Compound; System; Theory; Remark; Result
O vacancy with extra H and F, near the a-HfO2/a-InGa3Zn2O8 interface; 0.7 Å from interface 1 on the amorphous InGa3Zn2O8 side; DFT (r2SCAN); "one site in one model; one charge is only metastable; the passivant doesn't stay bonded at the defect; the same calculation in HSE06 missed its lab check"; trap energy ET − EV for the +2/+1 transition, with respect to the a-InGa3Zn2O8 valence band 3.20 eV
vacant O site with 2 N occupying 2 adjacent O sites, near the amorphous Al2O3/amorphous InGa3Zn2O8 interface; 0.3 Å from interface 1 on the amorphous InGa3Zn2O8 side; DFT (r2SCAN); "one site in one model; a metastable level in HSE06; the same calculation in HSE06 missed its lab check"; trap energy ET − EV for the +1/0 transition, with respect to the a-InGa3Zn2O8 valence band 1.12 eV